Computed values

HSEsol predicts that monoclinic MnAsS4 (C2/m) has a theoretical band gap of 0.0 eV.
DFT (r2SCAN) gives a zinc-for-gold substitution (ZnAu) in tetragonal AuSr2 (I4/mcm) (1/8 substitution) a lattice constant a of 7.684 Å, a lattice constant c of 7.348 Å, a mean distance from the doped site to its 10 nearest neighbours of 3.428 Å and a change in volume per atom of 0.762 %.
DFT (r2SCAN) gives hexagonal NaGeSb (P63mc) (remark: doubtful: it includes the strain energy of another functional's geometry) an energy of formation of -0.3 eV per atom.
optB88-vdW predicts that an arsenic-for-selenium substitution (AsSe) (site 2 of 2) in rhombohedral CrNaSe2 (R3m) (1/14 substitution) (remark: doubtful: it includes the strain energy of another functional's geometry) has a substitution energy of 1.8 eV.